DFT results

Q: What does r²SCAN give for AgPb3 (space group I4/mmm)?
A: The calculated band gap is 0.00 eV.

Q: What does rVV10 give for AlBNP (space group P-6m2)?
A: The formation energy is -0.54 eV atom⁻¹.